Compound & System & Method & Remark & Net Rh growth per cycle (300 °C) [atoms/nm²] & Net Rh growth per cycle (400 °C) [atoms/nm²] \\
\hline
thermal ALD of Rh on Rh(100) from Rh(acac)(cod), then H2O & doses: 10 Pa for 2 s then 100 Pa for 10 s, with 5 s purges, acac: acetylacetonate, cod: 1,5-cyclooctadiene & a mean-field microkinetic model on rev-vdW-DF2 (worse than guessing on published processes) & this model missed its lab check; the model has no sink for the precursor's carbon, so any that stays limits growth; saturation is unsure, as dense layers rebuild the surface; self-limited growth & 1.2 & 1.1 \\